Computed values

HSE gives RbBaHgAs (space group F4̄3m) a computed Eg^dir of 1.492 eV.
GGA-PBEsol predicts that SnGe₃Se₂Te₂ (space group Cm) (remark: doubtful: the gap is so narrow that the bands may be crossed or inverted) has a computed Eg^dir of 0.142 eV.
HSE gives AlBN₂ (space group R3m) (external pressure of 20 GPa) a computed Eg^dir of 5.166 eV.
HSE predicts that Sc2SbAsO6 (space group R3m) (+0.8% biaxial strain in the (10-10) plane) has a computed Eg^dir of 5.248 eV, a total energy per atom referenced to zero strain of 0.763 meV/atom and a mean in-plane normal stress in the tension-positive convention of 1.037 GPa.
DSH gives Mg₆TiO₈ (space group Fm3̄m) (uniaxially strained by +1.5% along [001]) a computed Eg^dir of 7.739 eV.
rev-vdW-DF2 gives 3R-MoSSe a computed Eg^dir of 1.606 eV.
GGA-PBEsol gives SrSnN2O8 (space group C2/m) a computed Eg^dir of 2.681 eV.
HSE predicts that MgLa₂HfO₆ (space group C2/m) has a computed Eg^dir of 5.760 eV.
optB86b-vdW predicts that SnPS3 (space group R-3) (-1% uniaxial strain along [11-20]) has a computed Eg^dir of 1.704 eV.
HSE predicts that Al2B3P5 (space group Imm2) has a computed Eg^dir of 0.884 eV.
r²SCAN predicts that TiRuO₃ (space group R3̄) has a computed Eg^dir of 0.749 eV.
mTASK predicts that InGa₃P₂Sb₂ (space group P4̄m2) (in the unit cell of InGa₃P₂As₂) has a computed Eg^dir of 0.572 eV.
EV93 predicts that Al₂PAs (space group P3m1) (uniaxially strained by +1.5% along [0001]) has a computed Eg^dir of 2.403 eV.
r²SCAN gives Ba₃PtO₄ (space group I4/mmm) a computed Eg^dir of 2.148 eV.
GW (G0W0@HSE06) predicts that Cs2LiScCl6 (space group Fm-3m) has a computed Eg^dir of 7.501 eV.
MS1 predicts that MgTiN₂ (space group R3̄m) has a computed Eg^dir of 1.857 eV.
r²SCAN-L predicts that Pb2ZnSe2Te (space group P-3m1) (on the lattice of Pb2CdSe2Te) has a computed Eg^dir of 0.705 eV.
GLLB-SC gives cadmium germanium nitride (space group I4̄2d) (biaxially strained by +1.6% in the (001) plane) a computed Eg^dir of 1.596 eV.
r²SCAN gives GaAl₄P₅ (space group I4̄m2) (in the unit cell of GaAl₄As₅) a computed Eg^dir of 2.093 eV.
HISS predicts that SnGe2Si5 (space group R3m) has a computed Eg^dir of 1.233 eV.
GGA-PBEsol predicts that RbTaSCl₄ (space group C2) (biaxially strained by +2% in the (010) plane) has a computed Eg^dir of 2.452 eV.
B3LYP gives MgCd2Zn3Se6 (space group P3m1) a computed Eg^dir of 2.000 eV.
DFT-LDA predicts that BaSr₂S₃ (space group Immm) has a computed Eg^dir of 1.768 eV.
Measurements on unstrained AlP (zincblende, F-43m) find a smallest direct gap of 3.58 eV (300 K). HSE gives aluminium phosphide (space group P4₂/mnm) (+3% biaxial strain parallel to (100), zero out-of-plane strain) a computed Eg^dir of 2.365 eV.
DD-r²SCANH gives Ba₂CdO₃ (space group Immm) a computed Eg^dir of 3.861 eV.
HSE gives HgZn₂CdTe₄ (space group Pm) a computed Eg^dir of 1.268 eV.
HSE predicts that Li₂Ta₂SeS₃ (space group P3m1) (uniaxially strained by +0.75% along [11̄00]) has a computed Eg^dir of 1.690 eV.
r²SCAN+D4 gives Al₄Se₃S₃ (space group Cm) (uniaxially strained by -1% along [001]) a computed Eg^dir of 1.964 eV.
GGA-PBEsol gives CsKCd2SPo2 (space group Cm) (+3.6% biaxial strain in the (001) plane) a computed Eg^dir of 0.860 eV.
HSE gives pseudobrookite-type aluminium titanate (uniaxially strained by +2.4% along [010]) a computed Eg^dir of 4.982 eV.
GGA-PBEsol predicts that palladium diphosphide (space group C2/c) has a computed Eg^dir of 0.506 eV.
HSE06+D3 predicts that Zn₂Al₂Se₅ (space group P3̄m1) has a computed Eg^dir of 1.487 eV.